Simulation summary

According to PET-MAD-S 1.6 (machine-learned potential), Sr2Ir3CuGa4 (space group P-4m2) has a bulk modulus B_0 of 104 GPa.

At the HSE06 level, AsNi5 (110) (space group C2/m, monoclinic) (4.1 Å thick) shows a work function of 4.87 eV.